{"compound": "Ga3Zr2", "space_group": "Fdd2", "method": "RPBE", "remark": "−2.09 eV and −2.08 eV on other faces", "RPBE adsorption energy of OH [eV]": -1.395}